DFT results

Formula; Symmetry; Method; Formation energy [eV per atom]
Ta2WMo5; I4/mmm; PBEsol; -0.13
Al4NP2As; Pmm2; HSE06; -0.67
TiPt6Ge6; P6/mmm; PET-OMat-S (machine-learned potential); -0.24
Hf2VNiSi4; Pmm2; RPA@r2SCAN; -0.27